According to DD-r2SCANH, vanadium on the Po site in Rb₂PoCl₆ in I4/m (1 out of 4) has a calculated HOMO-LUMO gap of 3.465 eV, a net spin magnetic moment per cell of 1 μB and a largest local spin magnetic moment μ_spin of 1.064 μB.